Relaxed structures from a DFT study of an O vacancy near the interface of SiO2 on the polar faces of Al0.25Ga0.75N

They can include metastable forms and reference structures, such as a clean host or a free molecule. Learned potentials proposed many of the starting structures, and made any amorphous part.

A periodic cell (Al20Ga59H6N75O72Si33, charge +2), relaxed in r2SCAN:
265
Lattice="11.4786 0 0 -0.4415 11.4701 0 0.8757 -0.6175 24.9292" pbc="T T T"
N 2.302 8.824 0.414
N 8.485 7.188 0.456
N 9.394 4.129 0.646
N 4.619 11.057 0.584
N 6.234 4.864 0.708
N 3.296 5.712 0.657
N 0.155 6.419 0.651
N 5.446 7.914 0.652
N 1.859 0.387 0.831
N 1.021 3.366 0.809
N 10.745 9.537 0.821
N 7.753 10.298 0.805
N 10.354 1.089 0.892
N 7.222 1.87 0.85
N 4.121 2.671 0.926
Ga 8.035 5.374 1.243
Ga 10.311 7.688 1.234
Ga 4.05 9.283 1.215
Ga 3.686 0.848 1.347
Ga 11.146 4.677 1.319
Ga 1.899 7.009 1.252
Ga 7.26 8.499 1.348
Al 1.035 10.043 1.282
Ga 6.806 0.066 1.411
Al 0.568 1.63 1.44
Ga 9.02 2.37 1.404
Ga 2.763 3.949 1.405
Al 4.995 6.082 1.418
Al 9.473 10.824 1.425
Ga 5.9 3.136 1.502
N 8.03 5.434 3.214
N 1.97 6.996 3.222
N 10.271 7.701 3.192
N 4.109 9.209 3.18
N 1.097 9.966 3.181
N 6.77 0.07 3.313
N 3.716 0.836 3.28
N 0.617 1.625 3.295
N 8.972 2.387 3.332
N 2.803 3.985 3.326
N 11.166 4.674 3.254
N 5.001 6.2 3.27
N 7.155 8.466 3.255
N 9.431 10.771 3.288
N 5.905 3.189 3.395
Ga 1.931 0.311 3.891
Ga 10.319 1.103 3.936
Ga 1.022 3.417 3.942
Ga 9.395 4.192 3.924
Al 6.325 4.955 3.933
Al 3.246 5.73 3.916
Ga 0.159 6.461 3.878
Ga 8.521 7.197 3.905
Al 5.42 7.973 3.88
Al 2.374 8.743 3.878
Ga 10.776 9.484 3.868
Ga 7.666 10.258 3.948
Ga 4.564 11.007 3.937
Ga 7.213 1.867 3.985
Ga 4.114 2.645 3.955
N 1.935 0.329 5.818
N 6.325 4.963 5.811
N 3.23 5.745 5.8
N 0.187 6.441 5.834
N 8.524 7.234 5.84
N 5.411 8.017 5.771
N 2.406 8.728 5.789
N 10.775 9.501 5.801
N 10.317 1.099 5.856
N 7.19 1.828 5.901
N 4.111 2.64 5.876
N 0.993 3.433 5.862
N 9.442 4.204 5.858
N 7.622 10.297 5.878
N 4.596 10.995 5.878
Al 1.927 6.974 6.427
Al 6.764 0.078 6.5
Ga 3.694 0.832 6.492
Ga 0.614 1.613 6.484
Ga 8.983 2.388 6.47
Ga 5.895 3.178 6.504
Ga 2.776 3.949 6.468
Al 11.184 4.687 6.459
Ga 8.082 5.451 6.529
Ga 5.008 6.235 6.517
Ga 10.306 7.734 6.47
Ga 7.175 8.493 6.513
Al 4.137 9.243 6.466
Ga 1.057 10.019 6.467
Ga 9.436 10.77 6.466
N 11.186 4.662 8.334
N 1.932 6.956 8.316
N 6.762 0.1 8.384
N 3.675 0.88 8.433
N 0.653 1.57 8.415
N 8.98 2.378 8.378
N 5.866 3.22 8.444
N 2.812 3.913 8.392
N 10.283 7.765 8.406
N 4.178 9.225 8.368
N 1.072 10.086 8.421
N 9.444 10.76 8.389
N 8.039 5.437 8.469
N 5.061 6.239 8.497
N 7.136 8.474 8.463
Ga 2.381 8.749 8.939
Ga 10.313 1.095 8.99
Ga 7.211 1.902 9.04
Al 4.118 2.67 8.956
Ga 1.032 3.385 9.049
Ga 9.422 4.16 9.033
Ga 3.271 5.681 9.047
Ga 0.125 6.458 8.955
Ga 7.664 10.276 9.018
Ga 4.563 11.037 9.045
Al 1.96 0.362 9.062
Al 6.324 4.944 9.146
Ga 8.521 7.234 9.116
Ga 10.784 9.531 9.095
Al 5.424 8.004 9.163
N 4.091 2.723 10.788
N 10.306 1.115 10.887
N 9.437 4.101 10.939
N 0.159 6.486 10.871
N 2.364 8.679 10.871
N 7.701 10.288 10.928
N 1.997 0.387 11.003
N 7.259 1.913 10.982
N 0.997 3.306 10.987
N 3.206 5.717 11.027
N 8.542 7.242 11.049
N 4.537 11.022 11.026
N 6.322 4.928 11.098
N 5.349 8.079 11.144
N 10.835 9.577 11.085
Al 1.876 6.947 11.225
Ga 6.8 0.11 11.534
Ga 3.808 1.001 11.529
Ga 11.203 4.67 11.533
Al 0.557 1.536 11.572
Al 9.026 2.365 11.57
Ga 5.825 3.081 11.595
Ga 1.186 10.053 11.604
Ga 9.44 10.829 11.562
Ga 2.753 3.886 11.666
Ga 8.166 5.407 11.674
Ga 7.224 8.537 11.697
Al 3.949 9.335 11.668
Ga 4.984 6.215 11.802
Ga 10.335 7.738 11.754
O 5.077 1.983 13.047
O 2.663 9.778 13.112
O 11.725 0.948 13.187
H 2.798 3.764 13.183
O 6.957 -0.065 13.302
O 9.318 2.128 13.259
O 11.409 5.153 13.265
H 10.546 7.857 13.266
O 8.71 5.283 13.386
O 7.539 8.909 13.462
O 5.016 6.053 13.624
O 9.104 11.031 13.736
Si 10.309 1.081 13.969
Si 7.519 10.405 14.045
Si 10.102 5.251 14.194
O 3.292 7.724 14.589
Si 5.219 2.292 14.656
Si 3.018 9.305 14.68
O 6.392 3.439 14.767
Si 4.154 6.383 14.945
O 4.408 10.077 14.889
O 3.752 2.74 15.173
O 10.157 4.004 15.213
O 3.003 5.259 15.204
O 10.127 6.559 15.19
O 10.637 1.461 15.504
O 5.638 1.039 15.578
O 6.944 10.479 15.569
O 1.162 3.248 15.651
Si 2.687 3.784 15.795
O 1.926 9.565 15.848
Si 5.398 10.933 15.839
O 7.77 5.615 15.909
Si 11.08 2.964 15.999
Si 7.131 4.1 16.062
O 5.05 6.616 16.32
Si 8.972 6.689 16.294
O 8.667 8.29 16.523
O 8.141 3.031 16.735
O 10.957 9.673 16.678
O 5.931 4.303 17.144
Si 1.005 9.409 17.184
O 4.911 10.561 17.333
O 2.93 3.87 17.372
Si 9.498 9.412 17.358
O 10.641 3.09 17.569
Si 5.598 5.805 17.649
O 8.637 10.765 17.634
O 9.482 6.219 17.766
O 1.124 7.956 17.944
Si 9.085 2.998 18.061
O 1.469 10.532 18.285
O 6.923 6.312 18.502
Si 3.132 4.671 18.729
O 4.389 5.696 18.714
Si 5.397 -0.444 18.871
Si 8.49 0.08 18.944
O 8.898 1.624 18.871
Si 8.431 5.797 18.922
O 9.889 8.936 18.872
O 4.48 0.889 19.082
O 8.585 4.188 19.062
O 1.841 5.587 19.059
O 6.913 -0.03 19.169
Si 1.411 7.118 19.319
Si 1.716 -0.362 19.795
O 3.414 3.464 19.761
O 4.507 9.742 19.792
O 2.078 1.21 19.934
Si 3.559 1.883 19.984
O 2.612 7.872 20.109
Si 9.951 9.873 20.199
O 8.908 6.482 20.319
O 11.588 6.978 20.305
O 11.247 10.825 20.276
O 8.685 10.852 20.27
Si 3.334 9.165 20.747
O 2.247 10.36 20.866
Si 10.177 7.177 21.035
O 4.299 1.928 21.435
O 9.938 8.748 21.351
O 5.703 -0.32 22.07
O 3.762 8.715 22.301
Si 5.13 1.133 22.499
O 10.151 6.562 22.598
O 5.399 4.169 23.226
O 11.456 4.257 23.238
O 1.619 7.28 23.184
O 8.759 3.982 23.324
O 2.771 4.718 23.257
O 7.48 6.115 23.289
O 6.374 1.792 23.356
O 10.185 1.846 23.366
O 4.788 6.612 23.427
O 7.702 10.827 23.448
O 1.494 0.833 23.459
O 8.357 8.289 23.527
Si 2.704 8.389 23.526
Ga 1.177 5.553 23.622
O 1.95 9.834 23.635
O 10.263 10.243 23.595
O 4.066 0.641 23.682
Ga 7.035 3.566 23.711
Si 8.986 6.77 23.668
Ga 5.948 10.794 23.679
Ga 11.243 0.5 23.847
Si 10.21 3.399 23.757
Si 4.209 5.037 23.795
Si 2.664 -0.088 24.002
Si 6.252 6.849 23.961
Si 8.783 9.798 23.972
H 1.914 2.725 24.713
H 11.576 9.006 24.729
H 8.113 1.236 24.757
H 5.071 2.071 24.841

A periodic cell (Al20Ga59H6N75O72Si33), relaxed in r2SCAN:
265
Lattice="11.4786 0 0 -0.4415 11.4701 0 0.8757 -0.6175 24.9292" pbc="T T T"
N 8.464 7.2 0.476
N 2.273 8.846 0.456
N 4.578 11.016 0.614
N 9.382 4.173 0.669
N 6.224 4.895 0.724
N 3.293 5.749 0.694
N 0.143 6.459 0.691
N 5.416 7.969 0.713
N 7.2 1.899 0.838
N 1.022 3.412 0.83
N 10.734 9.583 0.829
N 7.782 10.34 0.837
N 1.854 0.423 0.856
N 10.359 1.152 0.912
N 4.116 2.698 0.931
Ga 8.008 5.421 1.24
Ga 10.274 7.727 1.217
Ga 6.746 0.078 1.309
Ga 3.731 0.84 1.29
Ga 11.136 4.711 1.325
Ga 1.904 7.04 1.263
Ga 7.211 8.537 1.324
Ga 4.061 9.299 1.282
Al 1.032 10.078 1.284
Al 0.581 1.672 1.447
Ga 8.985 2.401 1.384
Ga 2.782 3.994 1.397
Al 5.019 6.192 1.355
Al 9.472 10.876 1.433
Ga 5.892 3.171 1.482
N 8.022 5.463 3.231
N 10.262 7.734 3.199
N 1.088 9.993 3.199
N 6.76 0.096 3.282
N 3.711 0.865 3.275
N 0.614 1.659 3.31
N 8.958 2.416 3.331
N 2.798 4.013 3.337
N 11.156 4.701 3.271
N 4.999 6.229 3.264
N 1.959 7.022 3.25
N 7.151 8.499 3.266
N 4.087 9.225 3.261
N 9.435 10.811 3.304
N 5.897 3.215 3.396
Ga 1.938 0.342 3.87
Ga 10.312 1.141 3.921
Ga 4.108 2.664 3.929
Ga 1.023 3.451 3.932
Ga 9.378 4.219 3.911
Al 6.307 4.984 3.909
Al 3.255 5.759 3.896
Ga 0.15 6.492 3.865
Ga 8.506 7.233 3.889
Al 5.416 7.992 3.872
Al 2.361 8.767 3.893
Ga 10.768 9.514 3.858
Ga 7.648 10.294 3.91
Ga 4.562 11.035 3.912
Ga 7.195 1.878 3.951
N 1.929 0.35 5.818
N 6.318 4.981 5.808
N 3.226 5.766 5.803
N 0.177 6.46 5.841
N 8.517 7.254 5.843
N 5.409 8.032 5.783
N 2.391 8.746 5.816
N 10.765 9.522 5.807
N 10.311 1.124 5.856
N 7.182 1.847 5.892
N 4.106 2.659 5.873
N 0.989 3.456 5.866
N 9.434 4.223 5.861
N 7.615 10.32 5.87
N 4.59 11.018 5.882
Ga 8.971 2.407 6.448
Ga 2.775 3.968 6.448
Al 11.175 4.705 6.444
Al 1.919 6.989 6.419
Al 4.134 9.263 6.447
Ga 9.423 10.792 6.441
Al 6.757 0.097 6.479
Ga 3.692 0.851 6.471
Ga 0.609 1.634 6.463
Ga 5.89 3.194 6.479
Ga 8.072 5.47 6.509
Ga 5.004 6.253 6.5
Ga 10.297 7.751 6.454
Ga 7.17 8.515 6.493
Ga 1.046 10.042 6.453
N 11.18 4.675 8.33
N 1.926 6.965 8.322
N 6.757 0.114 8.377
N 3.669 0.893 8.43
N 0.647 1.585 8.409
N 8.973 2.391 8.37
N 5.862 3.233 8.438
N 2.809 3.925 8.386
N 10.275 7.777 8.402
N 4.175 9.237 8.365
N 1.063 10.101 8.42
N 9.436 10.775 8.38
N 8.032 5.449 8.464
N 5.057 6.25 8.498
N 7.131 8.486 8.46
Al 4.114 2.682 8.94
Ga 0.116 6.469 8.939
Ga 2.377 8.765 8.915
Al 1.955 0.376 9.042
Ga 10.307 1.11 8.968
Ga 7.205 1.915 9.021
Ga 1.03 3.399 9.029
Ga 9.414 4.171 9.013
Ga 3.271 5.689 9.032
Ga 7.656 10.289 8.996
Ga 4.557 11.049 9.024
Al 6.318 4.955 9.132
Ga 8.513 7.244 9.1
Al 5.419 8.013 9.149
Ga 10.774 9.543 9.069
N 4.087 2.73 10.78
N 10.303 1.123 10.875
N 9.435 4.105 10.926
N 0.153 6.492 10.864
N 2.36 8.691 10.854
N 7.694 10.293 10.915
N 1.992 0.392 10.995
N 7.255 1.918 10.974
N 0.996 3.314 10.976
N 3.203 5.724 11.022
N 8.538 7.243 11.043
N 4.532 11.025 11.017
N 6.318 4.932 11.096
N 5.343 8.079 11.148
N 10.825 9.58 11.07
Al 1.874 6.957 11.189
Ga 6.794 0.114 11.52
Ga 3.804 1.003 11.507
Ga 11.2 4.675 11.514
Ga 9.433 10.835 11.53
Al 0.553 1.546 11.555
Al 9.022 2.372 11.556
Ga 5.82 3.083 11.582
Ga 1.175 10.054 11.562
Ga 2.748 3.894 11.658
Ga 8.164 5.407 11.662
Ga 10.33 7.742 11.74
Ga 7.221 8.54 11.679
Al 3.943 9.337 11.663
Ga 4.977 6.213 11.804
O 5.071 1.967 13.036
O 2.69 9.736 13.117
O 11.727 0.971 13.177
O 9.314 2.134 13.25
H 2.799 3.777 13.177
O 6.96 -0.069 13.29
O 11.402 5.128 13.257
H 10.542 7.854 13.254
O 8.706 5.245 13.377
O 7.549 8.909 13.446
O 4.995 6.003 13.632
O 9.109 11.036 13.723
Si 10.308 1.086 13.954
Si 7.527 10.404 14.029
Si 10.098 5.224 14.186
Si 5.215 2.247 14.649
O 3.28 7.665 14.606
Si 3.03 9.251 14.681
O 6.399 3.384 14.771
O 4.435 9.998 14.897
Si 4.153 6.334 14.967
O 3.748 2.696 15.168
O 10.174 3.992 15.226
O 10.113 6.539 15.171
O 3.017 5.207 15.28
O 10.634 1.448 15.494
O 5.616 0.982 15.562
O 6.962 10.467 15.555
O 1.17 3.218 15.702
O 1.933 9.514 15.843
Si 5.407 10.882 15.841
Si 2.706 3.723 15.854
O 7.77 5.572 15.891
Si 11.08 2.939 16.018
Si 7.136 4.057 16.061
O 5.061 6.581 16.332
Si 8.967 6.65 16.288
O 8.661 8.248 16.531
O 8.146 2.994 16.743
O 10.963 9.612 16.661
O 5.933 4.26 17.136
Si 1.011 9.352 17.185
O 4.939 10.497 17.332
O 2.981 3.745 17.428
Si 9.507 9.369 17.359
O 10.633 3.043 17.584
O 8.65 10.726 17.635
Si 5.603 5.757 17.659
O 9.488 6.156 17.743
O 1.124 7.894 17.942
Si 9.077 2.951 18.082
O 1.474 10.501 18.254
O 6.936 6.271 18.485
O 4.407 5.621 18.728
Si 3.172 4.567 18.785
O 8.882 1.572 18.88
Si 8.445 5.768 18.924
O 9.91 8.896 18.862
Si 4.957 10.971 18.875
Si 8.495 0.016 18.962
O 4.508 0.851 19.024
O 1.866 5.494 19.041
O 8.589 4.154 19.073
O 6.921 -0.115 19.177
Si 1.416 7.025 19.313
Si 1.72 -0.387 19.77
O 3.494 3.389 19.84
O 4.464 9.704 19.786
O 2.163 1.154 19.971
Si 3.668 1.796 20.063
O 2.631 7.78 20.068
Si 9.99 9.837 20.192
O 11.217 10.879 20.179
O 8.916 6.5 20.282
O 11.593 6.856 20.288
O 8.684 10.768 20.276
Si 3.292 9.095 20.735
O 2.16 10.241 20.832
Si 10.201 7.119 21.06
O 10.089 8.714 21.33
O 4.488 1.721 21.445
O 5.778 -0.478 22.194
O 3.697 8.673 22.27
Si 5.325 0.999 22.616
O 10.085 6.473 22.574
O 5.362 4.233 23.203
O 1.551 7.341 23.222
O 6.475 1.897 23.333
O 11.479 4.297 23.274
O 2.783 4.789 23.299
O 10.176 1.95 23.362
O 8.759 4.158 23.373
O 7.338 6.375 23.366
O 1.543 0.886 23.478
O 4.707 6.707 23.532
O 8.687 8.357 23.534
Ga 5.981 9.879 23.475
Si 2.701 8.392 23.563
O 10.273 10.412 23.569
O 7.606 10.769 23.559
O 4.13 0.65 23.733
Ga 7.001 3.686 23.699
Ga 1.194 5.596 23.665
Si 8.918 6.765 23.666
O 2.003 9.872 23.652
Si 10.191 3.497 23.781
Si 4.235 5.15 23.818
Ga 11.272 0.632 23.863
Si 6.141 7.434 23.852
Si 2.713 -0.047 24.024
Si 8.833 9.877 23.996
H 8.007 1.257 24.742
H 1.923 2.773 24.734
H 11.567 9.055 24.736
H 5.07 2.113 24.845

A periodic cell (Al20Ga59H6N75O72Si33, charge +2), relaxed in r2SCAN:
265
Lattice="11.4786 0 0 -0.4415 11.4701 0 0.8757 -0.6175 24.9292" pbc="T T T"
N 2.222 8.857 0.453
N 4.417 10.997 0.542
N 3.274 5.767 0.616
N 0.119 6.449 0.621
N 8.466 7.052 0.556
N 1.738 0.413 0.741
N 0.943 3.375 0.75
N 9.345 4.105 0.685
N 6.201 4.871 0.729
N 5.408 7.915 0.706
N 7.551 10.243 0.725
N 10.201 1.041 0.758
N 7.098 1.834 0.786
N 10.613 9.54 0.759
N 4.016 2.667 0.875
Ga 1.854 7.01 1.248
Ga 10.23 7.667 1.234
Ga 6.623 0.041 1.317
Ga 3.561 0.844 1.292
Al 0.433 1.63 1.335
Ga 2.697 3.988 1.33
Ga 11.1 4.697 1.3
Ga 7.989 5.337 1.334
Ga 4.001 9.237 1.29
Al 0.912 10.073 1.251
Al 9.3 10.796 1.348
Ga 8.895 2.331 1.353
Ga 5.801 3.128 1.445
Al 4.97 6.147 1.374
Ga 7.202 8.406 1.361
N 1 9.969 3.146
N 6.659 0.054 3.24
N 3.614 0.832 3.233
N 0.505 1.619 3.208
N 11.095 4.675 3.234
N 1.901 6.993 3.213
N 10.206 7.69 3.191
N 4.026 9.191 3.225
N 9.319 10.757 3.215
N 8.878 2.366 3.281
N 2.722 3.988 3.269
N 7.958 5.402 3.27
N 4.937 6.188 3.254
N 7.093 8.44 3.269
N 5.817 3.177 3.35
Ga 1.829 0.319 3.842
Ga 10.677 9.483 3.83
Ga 10.222 1.085 3.879
Ga 7.114 1.847 3.934
Ga 4.026 2.642 3.906
Ga 0.949 3.406 3.886
Ga 9.329 4.161 3.91
Al 6.237 4.935 3.926
Al 3.185 5.721 3.887
Ga 0.095 6.454 3.867
Ga 8.455 7.179 3.911
Al 5.351 7.948 3.884
Al 2.281 8.74 3.867
Ga 7.557 10.247 3.904
Ga 4.465 11.008 3.913
N 1.853 0.322 5.778
N 10.237 1.086 5.801
N 4.037 2.629 5.837
N 0.928 3.42 5.816
N 9.378 4.181 5.84
N 6.249 4.941 5.806
N 3.162 5.73 5.779
N 0.121 6.427 5.822
N 8.452 7.216 5.839
N 5.338 7.998 5.774
N 2.324 8.717 5.776
N 10.689 9.494 5.766
N 7.537 10.288 5.838
N 7.111 1.813 5.859
N 4.514 10.988 5.856
Ga 0.53 1.608 6.433
Ga 8.905 2.37 6.436
Ga 2.71 3.936 6.443
Al 11.118 4.669 6.431
Al 1.862 6.958 6.41
Ga 10.234 7.718 6.44
Al 4.062 9.23 6.444
Ga 0.974 10.007 6.426
Ga 9.348 10.763 6.42
Al 6.687 0.068 6.469
Ga 3.618 0.829 6.457
Ga 5.82 3.158 6.486
Ga 8.011 5.427 6.511
Ga 4.938 6.215 6.513
Ga 7.104 8.48 6.495
N 8.913 2.366 8.346
N 11.129 4.647 8.309
N 1.879 6.94 8.303
N 9.363 10.756 8.342
N 6.695 0.089 8.353
N 3.61 0.87 8.41
N 0.577 1.567 8.365
N 5.804 3.202 8.432
N 2.762 3.898 8.377
N 10.213 7.742 8.372
N 7.074 8.461 8.444
N 4.111 9.208 8.351
N 0.996 10.062 8.386
N 7.979 5.416 8.452
N 5.002 6.22 8.497
Ga 0.066 6.446 8.925
Ga 2.319 8.731 8.92
Al 1.879 0.35 8.974
Ga 10.242 1.085 8.954
Ga 7.152 1.886 9.027
Al 4.064 2.659 8.955
Ga 0.979 3.377 9.016
Ga 9.364 4.144 9.014
Ga 10.685 9.512 9.024
Ga 7.591 10.266 8.994
Ga 4.508 11.014 9.013
Al 6.272 4.925 9.144
Ga 3.215 5.666 9.051
Ga 8.454 7.212 9.095
Al 5.367 7.988 9.153
N 4.054 2.687 10.808
N 11.581 6.479 10.834
N 1.909 0.356 10.911
N 10.257 1.105 10.852
N 9.399 4.087 10.925
N 2.299 8.677 10.875
N 7.634 10.282 10.901
N 7.226 1.896 10.963
N 0.966 3.297 10.953
N 3.159 5.706 11.043
N 8.485 7.221 11.03
N 10.722 9.554 11.006
N 4.489 10.996 11.002
N 6.292 4.911 11.099
N 5.306 8.064 11.126
Al 1.814 6.93 11.236
Ga 3.708 0.931 11.374
Ga 1.047 10.028 11.398
Ga 6.745 0.107 11.538
Al 0.507 1.539 11.511
Ga 11.167 4.66 11.502
Ga 9.369 10.829 11.533
Al 8.989 2.352 11.557
Ga 5.804 3.068 11.625
Ga 2.709 3.865 11.687
Ga 8.143 5.394 11.695
Ga 10.269 7.718 11.721
Ga 7.179 8.529 11.68
Al 3.913 9.305 11.706
Ga 4.959 6.206 11.803
O 11.751 0.974 13.135
O 5.241 2.104 13.132
O 9.335 2.142 13.246
H 2.773 3.72 13.204
O 11.492 5.165 13.215
H 10.534 7.869 13.222
O 2.912 9.614 13.199
O 6.973 -0.098 13.297
O 8.81 5.317 13.379
O 7.591 8.905 13.43
O 5.09 6.117 13.624
O 9.146 11.046 13.668
Si 10.35 1.103 13.937
Si 7.577 10.399 14.019
Si 10.208 5.264 14.182
Si 5.403 2.341 14.732
Si 3.218 9.293 14.79
O 6.567 3.492 14.884
O 3.473 7.722 14.909
Si 4.334 6.362 15.03
O 4.565 10.121 15.033
O 10.314 4.008 15.193
O 10.274 6.565 15.186
O 3.934 2.731 15.298
O 3.185 5.23 15.256
O 10.736 1.473 15.464
O 5.857 1.081 15.64
O 7.119 10.5 15.574
O 1.331 3.227 15.663
Si 2.848 3.774 15.871
O 2.08 9.639 15.907
Si 5.592 10.978 15.916
Si 11.237 2.958 15.974
O 7.991 5.58 16.007
Si 7.345 4.07 16.18
O 5.324 6.51 16.349
Si 9.176 6.685 16.348
O 8.854 8.283 16.588
O 8.361 2.982 16.815
O 11.128 9.687 16.773
O 6.19 4.251 17.315
Si 1.194 9.489 17.257
Si 9.664 9.411 17.436
O 5.187 10.61 17.443
O 3.044 3.914 17.456
O 10.861 3.086 17.559
Si 5.852 5.778 17.724
O 8.772 10.748 17.716
O 9.735 6.229 17.806
Si 9.332 2.986 18.121
O 1.401 8.08 18.092
O 1.628 10.659 18.329
O 7.174 6.316 18.565
Si 3.349 4.721 18.794
O 4.62 5.727 18.763
Si 5.616 -0.319 18.949
O 10.068 8.933 18.946
Si 8.694 0.101 19.034
O 9.207 1.618 18.96
Si 8.691 5.81 18.973
O 4.636 0.97 19.086
O 8.857 4.197 19.113
O 2.107 5.686 19.157
O 7.111 0.134 19.284
Si 1.67 7.202 19.441
Si 1.851 -0.251 19.835
O 3.634 3.529 19.841
O 4.722 9.905 19.949
O 2.253 1.305 20.01
Si 3.756 1.947 20.047
O 2.869 7.952 20.298
Si 10.14 9.864 20.274
O 8.838 10.803 20.346
O 11.387 10.896 20.312
O 9.158 6.52 20.357
O 11.842 7.007 20.389
Si 3.506 9.324 20.822
O 2.379 10.459 20.918
Si 10.429 7.161 21.132
O 10.242 8.751 21.435
O 4.542 1.913 21.466
O 6.158 -0.15 22.275
O 3.936 9.036 22.519
Si 5.354 1.208 22.614
O 10.4 6.365 22.595
O 5.462 4.45 23.092
O 1.741 7.304 23.086
O 2.853 4.872 23.191
O 9.974 2.032 23.311
O 7.482 6.368 23.316
O 9.13 10.753 23.29
O 1.248 0.701 23.376
O 11.631 4.14 23.359
O 4.042 0.496 23.531
O 6.416 2.106 23.451
O 8.913 4.478 23.473
O 4.829 6.864 23.481
O 6.789 8.922 23.485
Ga 5.279 10.161 23.535
Ga 1.219 5.598 23.587
Si 2.708 8.424 23.616
O 1.848 9.807 23.599
Ga 10.899 0.529 23.724
Ga 7.036 3.884 23.733
Si 4.276 5.268 23.74
Si 9.126 6.433 23.67
O 9.199 8.109 23.658
Si 10.244 3.516 23.824
Si 2.537 -0.084 23.902
Si 6.33 7.321 23.9
Si 8.459 9.466 23.91
H 7.917 1.269 24.692
H 1.801 2.795 24.654
H 11.471 8.917 24.664
H 5.021 2.114 24.798
